Computed values

| crystal | space group | system | theory | remark | result |
|---|---|---|---|---|---|
| HfN | Fm-3m | in tension along [110], other stresses relaxed | r²SCAN | - | ε_trans (⊥ load, ⊥ [001]) at ε_axial = +15% -4.5 %; ε_trans (⊥ load, ⊥ [001]) at ε_axial = +17.5% -4.8 % |
| zirconium oxide (ZrO2) | P21/c, #14 | tensile loading ∥ [010], lateral and shear stresses relaxed, baddeleyite structure, a < b < c, monoclinic angle β = 99° | r²SCAN | - | transverse strain ε_[100] under an applied tensile strain of 1% -0.5 %; transverse strain ε_[100] under an applied tensile strain of 2.5% -1.2 %; transverse strain ε_[100] under an applied tensile strain of 5% -2.2 %; transverse strain ε_[100] under an applied tensile strain of 7.5% -3.3 %; transverse strain ε_[100] under an applied tensile strain of 8.8% -3.7 %; transverse strain ε_[100] under an applied tensile strain of 10% -4.2 % |
| beryllium telluride (BeTe) | F-43m, #216 | under [111] uniaxial tensile stress | r²SCAN | - | transverse strain ε_[1-10] under an applied tensile strain of 15% -1.3 % |
| Pt | Fm-3m, #225 | under [111] uniaxial tensile stress | r²SCAN | a lower, probably false magnetic state was set aside; past the first instability in r2SCAN | transverse strain ε_[1-10] under an applied tensile strain of 20% -4.2 %; transverse strain ε_[1-10] under an applied tensile strain of 22.5% -4.4 %; transverse strain ε_[1-10] under an applied tensile strain of 25% -4.6 %; transverse strain ε_[1-10] under an applied tensile strain of 27.5% -4.8 %; transverse strain ε_[1-10] under an applied tensile strain of 30% -5.0 % |
| Sb2Te3 | R-3m, #166 | tetradymite structure, uniaxial tension along [10-10], other stresses relaxed | r2SCAN+rVV10 | - | transverse strain ε_[-12-10] under an applied tensile strain of 1% -0.2 %; transverse strain ε_[-12-10] under an applied tensile strain of 2.5% -0.5 %; transverse strain ε_[-12-10] under an applied tensile strain of 5% -1.0 % |
| tantalum silicide (TaSi2) | P6222, #180 | C40 phase, under uniaxial tensile stress along [0001] | r²SCAN | past the first instability in r2SCAN | ε_trans (⊥ load, ⊥ [2-1-10]) at ε_axial = +17.5% -2.6 %; ε_trans (⊥ load, ⊥ [2-1-10]) at ε_axial = +20% -2.9 %; ε_trans (⊥ load, ⊥ [2-1-10]) at ε_axial = +22.5% -3.3 %; ε_trans (⊥ load, ⊥ [2-1-10]) at ε_axial = +25% -3.5 % |
| tungsten carbide (WC) | P-6m2, #187 | WC-type, uniaxial tension along [2-1-13], other stress components relaxed | r²SCAN | past the first instability in r2SCAN | transverse strain ε_[01-10] under an applied tensile strain of 15% -2.7 %; transverse strain ε_[01-10] under an applied tensile strain of 17.5% -3.0 %; transverse strain ε_[01-10] under an applied tensile strain of 20% -3.2 % |
| intermetallic TiAl3 | I4/mmm, #139 | D0₂₂-type, tensile strain along [100] with all other stress components relaxed | r²SCAN | - | transverse strain ε_[010] under an applied tensile strain of 13.1% -6.6 %; transverse strain ε_[010] under an applied tensile strain of 13.8% -12.3 %; transverse strain ε_[010] under an applied tensile strain of 15% -15.0 % |
| GeTe | R3m, #160 | polar rhombohedral structure, in compression along [2-1-10], other stresses relaxed | r²SCAN | - | strain perpendicular to both the compression axis and [01-10] at 0.8% axial shortening 0.3 %; strain perpendicular to both the compression axis and [01-10] at 2% axial shortening 0.8 %; strain perpendicular to both the compression axis and [01-10] at 4% axial shortening 1.9 %; strain perpendicular to both the compression axis and [01-10] at 6% axial shortening 1.9 %; strain perpendicular to both the compression axis and [01-10] at 8% axial shortening 2.9 %; strain perpendicular to both the compression axis and [01-10] at 10% axial shortening 4.8 % |
| AlP | F-43m | in tension along [110], other stresses relaxed | r²SCAN | - | ε_trans (⊥ load, ⊥ [001]) at ε_axial = +1% 0.0 %; ε_trans (⊥ load, ⊥ [001]) at ε_axial = +2.5% 0.0 %; ε_trans (⊥ load, ⊥ [001]) at ε_axial = +5% 0.0 %; ε_trans (⊥ load, ⊥ [001]) at ε_axial = +7.5% 0.0 %; ε_trans (⊥ load, ⊥ [001]) at ε_axial = +10% 0.0 %; ε_trans (⊥ load, ⊥ [001]) at ε_axial = +12.5% 0.1 % |
| palladium silicide (PdSi) | Pnma, #62 | MnP-type, b < a < c, uniaxial tension along [001], all other stress components relaxed | r²SCAN | - | ε_trans (⊥ load, ⊥ [100]) at ε_axial = +1% -0.8 %; ε_trans (⊥ load, ⊥ [100]) at ε_axial = +2.5% -2.0 %; ε_trans (⊥ load, ⊥ [100]) at ε_axial = +5% -4.5 %; ε_trans (⊥ load, ⊥ [100]) at ε_axial = +7.5% -6.1 %; ε_trans (⊥ load, ⊥ [100]) at ε_axial = +10% -7.6 %; ε_trans (⊥ load, ⊥ [100]) at ε_axial = +12.5% -9.1 % |
| ruthenium oxide (RuO2) | P42/mnm, #136 | rutile-type, [100] uniaxial tension, all other stress components relaxed | r²SCAN | run without spin, though a magnetic state lies lower at the highest stress; past the first instability in r2SCAN | transverse strain ε_[010] under an applied tensile strain of 32.5% -17.4 % |